Q: What does r2SCAN+rVV10 give for tetragonal TiGa3(001) deposited on kesterite-type Cu2ZnGeTe4(001) (remark: this method failed a lab check: work of separation)?
A: The separation work is 1.72 J/m2.

Q: What does r2SCAN+rVV10 give for cubic ScAl3(110) deposited on cubic BAs(110) (remark: this method failed a lab check: work of separation)?
A: The separation work is 1.87 J/m2.

Task: estimate the r2SCAN+rVV10 result for tetragonal Zr3GeO8(001) deposited on tetragonal SrO2(001).
Answer: separation work 1.05 J/m2, smallest cross-interface atomic separation 2.49 angstrom and interfacial dipole energy 0.91 eV

Task: estimate the r2SCAN+rVV10 result for a Fe(110)/wurtzite-type ZnO(11−20) stack (remark: this method failed a lab check: a work of adhesion's change between two substrates).
Answer: ideal work of separation (W_sep) 2.10 J/m2, W_adh (upper limit 2 × metal surface energy) 2.10 J/m2 and contact angle θ 105 °